First-principles data

Task: estimate the TPSS result for Hf2VN3 [P2/m].
Answer: magnetic moment per atom 0.28 μB/atom

Q: What does PBEsol give for monoclinic VCr2As2I2 [C2/m] (ε = +2.4% along [001], all other strain components zero)?
A: The magnetic moment per atom is 1.28 μB/atom.

Q: What does PBE give for tetragonal Al2PtCo2 [I4/mmm]?
A: The magnetic moment per atom is 0.49 μB/atom.

Task: estimate the revPBE result for CoPd2Fe [Cm].
Answer: magnetic moment per atom 1.39 μB/atom

Q: What does revTPSS give for tetragonal NiCo2Fe [P4/mmm] (under biaxial strain of +1% in the (100) plane)?
A: The magnetic moment per atom is 1.64 μB/atom.

Task: estimate the PBE result for cubic V5Ag3P6 [I-43m].
Answer: magnetic moment per atom 0.44 μB/atom

Task: estimate the r2SCAN result for orthorhombic NiPd3FeMn3 [Imm2] ([100] axis strained uniaxially by -3%) (remark: not the ground state).
Answer: magnetic moment per atom 2.11 μB/atom

Q: What does SCAN give for orthorhombic TiWHf2O8 [Cmm2]?
A: The magnetic moment per atom is 0.17 μB/atom.